With one-shot HSE06 on r2SCAN+rVV10 orbitals and geometries, we obtain for a polar o-phase (Pca21) Hf0.5Zr0.5O2 (100) film with 2 layers of metal ions and vacuum on both sides (polar axis [001], Hf planes alternating with Zr planes, O → 2 F substitution at a coverage of 2 per 26 Å² on each surface) (remark: not checked against measurements; the k-mesh can miss a band edge) an ionisation energy (polarization's positive face) of 10.58 eV, an ionisation energy (polarization's negative face) of 10.51 eV, an electron affinity (polarization's positive face) of 4.26 eV, an electron affinity (polarization's negative face) of 4.19 eV and a theoretical band gap (counting any surface states) of 6.32 eV. With one-shot HSE06 on r2SCAN+rVV10 orbitals and geometries, we obtain for an unsupported slab model of β-Ga2O3(-201) built from 10 cation layers of the C2/m crystal (hkl relative to a 12.2 Å × 3.0 Å × 5.8 Å cell, unpassivated) (remark: not checked against measurements; the k-mesh can miss a band edge) an ionisation energy (mean of both faces) of 8.88 eV, an electron affinity (mean of both faces) of 4.94 eV and a theoretical band gap (counting any surface states) of 3.94 eV. With r2SCAN+rVV10, we obtain for a free-standing (001) film of 6 cation layers cut from θ (C2/m) Al2O3 (indexed on a 11.8 × 2.9 × 5.6 Å cell, 2×1 cell, with 1 × (O replaced by 2 F) on each face per 34 Å² cell) (remark: not checked against measurements; the k-mesh can miss a band edge) an ionisation energy (mean of both faces) of 7.25 eV, an electron affinity (mean of both faces) of 3.33 eV and a theoretical band gap (counting any surface states) of 3.93 eV. Calculations on a free-standing (001) film of 6 cation layers cut from polar orthorhombic (Pca21) HfO2 (polar axis c, in-plane lattice relaxed, with areas as cut, with 1 × (OH⁻ added on the positive face and H⁺ added on the negative face) per 26 Å² cell) with r2SCAN+rVV10 (remark: not checked against measurements; sensitive to the arrangement of H; the k-mesh can miss a band edge) yield an ionisation energy (polarization's positive face) of 6.48 eV, an ionisation energy (polarization's negative face) of 6.35 eV, an electron affinity (polarization's positive face) of 2.46 eV, an electron affinity (polarization's negative face) of 2.33 eV and a theoretical band gap (counting any surface states) of 4.02 eV. Calculations on a polar o-phase (Pca21) ZrO2 (011) film with 8 layers of metal ions and vacuum on both sides (polar axis along c, each face with 1 × (2 N substituted for 3 O) per 38 Å² surface cell) with r2SCAN+rVV10 (remark: the same calculation in HSE06 missed its lab check; it may have no barrier to the lower form; only metastable; the k-mesh can miss a band edge) yield an ionisation energy (from the bulk band edge, polarization's positive face) of 5.75 eV and an ionisation energy (from the bulk band edge, polarization's negative face) of 6.69 eV. With r2SCAN+rVV10, we obtain for a free-standing (110) film of 6 cation layers cut from rutile (P42/mnm) TiO2 (2×1 cell, bare) (remark: not checked against measurements; the k-mesh can miss a band edge) an ionisation energy (mean of both faces) of 7.62 eV, an electron affinity (mean of both faces) of 5.26 eV and a theoretical band gap (counting any surface states) of 2.36 eV. With one-shot HSE06 on r2SCAN+rVV10 orbitals and geometries, we obtain for a polar o-phase (Pca21) HfO2 (001) film with 6 layers of metal ions and vacuum on both sides (P along [001], 1×2 supercell, 2 each of OH⁻ on the (+) polar surface and H⁺ on the (−) polar surface, Hf-site doping with 2 Lu plus 1 O vacancy per 52 Å² supercell, Lu in cation layer 1 counted from the (−) surface) (remark: not checked against measurements; sensitive to the arrangement of H; the k-mesh can miss a band edge; 4f levels left out) an ionisation energy (polarization's positive face) of 7.51 eV, an ionisation energy (polarization's negative face) of 6.25 eV, an electron affinity (polarization's positive face) of 2.81 eV, an electron affinity (polarization's negative face) of 1.54 eV and a theoretical band gap (counting any surface states) of 4.71 eV. With one-shot HSE06 on r2SCAN+rVV10 orbitals and geometries, we obtain for a polar o-phase (Pca21) HfO2 (001) film with 6 layers of metal ions and vacuum on both sides (P along [001], 1×2 supercell, 2 each of OH⁻ on the (+) polar surface and H⁺ on the (−) polar surface, Hf-site doping with 1 Be plus 1 O vacancy per 52 Å² supercell, Be in cation layer 1 counted from the (−) surface) (remark: not checked against measurements; includes a lasting rearrangement of the host; sensitive to the arrangement of H; the k-mesh can miss a band edge) an ionisation energy (polarization's positive face) of 7.59 eV, an ionisation energy (polarization's negative face) of 6.87 eV, an electron affinity (polarization's positive face) of 2.09 eV, an electron affinity (polarization's negative face) of 1.37 eV and a theoretical band gap (counting any surface states) of 5.50 eV.